RPBE//r2SCAN+rVV10 gives the reaction N-H* + BCl3 → N-BCl2* + HCl (first ligand exchange) on NH2-functionalized Si(100)-(2×1) with one NH2/H pair on each dimer, identically oriented throughout the row (slab area 1.18 nm² per cell) (remark: not checked against measurements) an adsorption energy E_ads of the reactant (negative = exothermic) of -0.15 eV, a reaction energy after byproduct desorption, relative to the separated reactants of -0.01 eV, an energy change on going from infinitely separated reactants to surface-bound products, before any desorb of -0.20 eV and a desorption energy E_des of the gaseous product of 0.19 eV. HSE06-D3(BJ)//r2SCAN+rVV10 with a CCSD(T) cluster correction predicts that the reaction GeH3SiH3(g) + H* → SiH3* + GeH4(g) (exchange with a surface group; the two bonds swap partners) at a surface Ge atom next to Ge on 2×1-reconstructed silicon (001) surface passivated with hydrogen (slab area 2.36 nm² per cell) (remark: not checked against measurements) has an adsorption energy E_ads of the reactant (negative = exothermic) of -0.48 eV, a reaction energy after byproduct desorption, relative to the separated reactants of -0.38 eV, an energy change on going from infinitely separated reactants to surface-bound products, before any desorb of -0.60 eV and a desorption energy E_des of the gaseous product of 0.22 eV.